Simulation summary

CdZn4S5 (space group R3m)
functional: r²SCAN+rVV10
volume: 20 Å³/atom

SrSmCoO4 (space group I4mm)
functional: r²SCAN+U
volume: 12 Å³/atom

PaSc (space group R-3m)
functional: r²SCAN+rVV10
volume: 24 Å³/atom

ThCo3 (space group R-3m, no. 166)
functional: DFT-r2SCAN
volume: 15 Å³/atom